1. InAlPAs (Pmm2, no. 25), uniaxial [100] strain of +2%: PBEsol+D3(BJ) orientationally averaged effective hole mass (harmonic average) 0.177 m_0